HfNb2S8Sn in P2/m, neutral Nb vacancy (site 1 of 2), 24-atom cell, from the pure elements | rVV10 (remark: doubtful: the cell, or its vacuum, may be too small for this result) | formation energy 4.42 eV
Se6Sn2V in R-3, free-standing 2D crystal, 2 layers | r²SCAN+D3(BJ) (remark: doubtful: the cells may differ in a second way, such as a distortion that only some of them made, so their differences needn't come from the stated change) | density of states within about 0.2 eV of the Fermi level 0.250 states/eV per atom
Pt5S4Se6 in P-3m1, neutral interstitial Pt, 60-atom cell | r²SCAN+D3(BJ) | largest shift of a host atom 0.265 Å
MgPd12Sc3 in P4/mmm, neutral Pd vacancy (site 2 of 5), 32-atom cell | r²SCAN | mean outward shift of the defect site's first shell of neighbours -0.028 Å | largest shift of a host atom 0.044 Å